rev-vdW-DF2 run on elementary step cyclo[CH(O)CHCHCHCH]* + O* -> cyclo[CCHCH(O)CHCH]* + OH* on the Ru(10-11) surface (remark: this method missed its lab check) finished: barrier height from the separately adsorbed reactants = 1.58 eV
RPBE//rev-vdW-DF2 run on N2H4* + I* → NH2NH* + HI* on Mo(110) finished: barrier height from the separately adsorbed reactants = 2.09 eV
optB88-vdW//rev-vdW-DF2 run on reaction RhCp(CO)2* + O* → Rh(cyclo[CCHCHCHCH])(CO)2* + OH* on Rh(211) (remark: the same calculation in rev-vdW-DF2 missed its lab check; a bond is so stretched that an adsorbate may be little more than its pieces; the barrier may be far too high, as the path may not begin at the reactant's lowest pose) finished: barrier height from the separately adsorbed reactants = 1.61 eV
r2SCAN+rVV10//rev-vdW-DF2 run on elementary step cyclo[C(CH2)CHCHCHCH]* + O* -> cyclo[C(CH)CHCHCHCH]* + OH* on the Ir(211) surface (remark: the same calculation in rev-vdW-DF2 missed its lab check) finished: barrier height from the separately adsorbed reactants = 1.76 eV